Simulation summary

Task: estimate the r²SCAN result for hexagonal LaRhPtIn (No. 187).
Answer: calculated band gap 0.00 eV